Computed values

amorphous indium zinc oxide with an atomic In:Zn ratio of 1:2, O atom (bonded to 1 In and 3 Zn; 3.45 Å from the defect) at interstitial H (charge +1; as a hydroxyl; nearest metals Zn at 2.3 Å, Zn at 2.4 Å, Zn at 2.6 Å, Zn at 2.6 Å and Zn at 2.6 Å) by r2SCAN meta-GGA (remark: such values missed their lab check; a learned potential made the glass) -> quadrupole coupling C_Q of ¹⁷O 1.67 MHz, field-gradient asymmetry η 0.35
Ga2O3 (amorphous), O atom (bonded to 3 Ga; 2.68 Å from the defect) at interstitial H (charge -1; as H on metal; nearest metals Ga at 1.7 Å, Ga at 1.9 Å, Ga at 2.8 Å, Ga at 3.2 Å and Ga at 3.3 Å) by LAK on r2SCAN geometries (remark: such values missed their lab check; a learned potential made the glass; usually not the lowest form at this charge) -> quadrupole coupling C_Q of ¹⁷O 4.41 MHz
amorphous indium gallium oxide with an atomic In:Ga ratio of 1:5, O atom (bonded to 1 In and 2 Ga at 1.85 to 2.12 Å), defect-free, quenched sample 6 by r2SCAN with semicore states (remark: such values missed their lab check; a learned potential made the glass) -> quadrupole coupling C_Q of ¹⁷O 5.58 MHz
amorphous indium gallium oxide with an atomic In:Ga ratio of 2:1, O atom (bonded to 3 In and 1 Ga; 3.38 Å from the defect) at an O vacancy (charge +2; the missing O was bonded to 4 In; nearest metals In at 2.1 Å, In at 2.2 Å, In at 2.4 Å, In at 2.7 Å and In at 3.2 Å) by HSE06 on r2SCAN geometries (remark: such values missed their lab check; a learned potential made the glass) -> quadrupole coupling C_Q of ¹⁷O -1.69 MHz
a-InGaZnO (In:Ga:Zn = 2:1:1), O atom (bonded to 2 In and 2 Zn; 2.61 Å from the defect) at an O vacancy with one H 2.1 Å away (charge -1; as H on metal; the missing O was bonded to 2 Ga and 1 Zn; the metals nearest to the vacant site are Ga at 1.6 Å, Zn at 1.9 Å, Ga at 1.9 Å, Ga at 2.7 Å and Zn at 3.4 Å) by HSE06 on r2SCAN geometries (remark: such values missed their lab check; a learned potential made the glass; it may ionize in a larger cell; metals trap two of the electrons, and in HSE06 such forms are almost never as stable as charge +1) -> quadrupole coupling C_Q of ¹⁷O 2.01 MHz
amorphous Ga-Zn oxide (Ga:Zn = 1:1), O atom (bonded to 2 Ga and 1 Zn; 2.78 Å from the defect) at interstitial H (charge +1; as a hydroxyl; nearest metals Zn at 2.2 Å, Zn at 2.5 Å, Ga at 2.7 Å, Zn at 2.7 Å and Ga at 2.8 Å) by HSE06 on r2SCAN geometries (remark: such values missed their lab check; a learned potential made the glass; includes a lasting rearrangement of the glass) -> quadrupole coupling C_Q of ¹⁷O 6.53 MHz
amorphous gallium zinc oxide with an atomic Ga:Zn ratio of 2:1, O atom (bonded to 3 Ga and 1 Zn; 3.59 Å from the defect) at an O vacancy (charge +2; the missing O was bonded to 3 Ga; nearest metals Ga at 2.7 Å, Ga at 2.7 Å, Ga at 3.3 Å, Zn at 3.3 Å and Ga at 3.3 Å) by HSE06 on r2SCAN geometries (remark: such values missed their lab check; a learned potential made the glass) -> quadrupole coupling C_Q of ¹⁷O 4.79 MHz
amorphous gallium zinc oxide with an atomic Ga:Zn ratio of 1:2, O atom (bonded to 2 Ga and 1 Zn; to 1 Ga and 2 Zn without the defect; 2.75 Å from the defect) at an O vacancy holding one H (charge +1; as H on metal; the missing O was bonded to 2 Ga and 1 Zn; nearest metals Zn at 1.9 Å, Ga at 2.0 Å, Ga at 2.4 Å, Zn at 3.2 Å and Ga at 3.3 Å) by r2SCAN meta-GGA (remark: such values missed their lab check; a learned potential made the glass) -> quadrupole coupling C_Q of ¹⁷O -3.29 MHz, field-gradient asymmetry η 0.23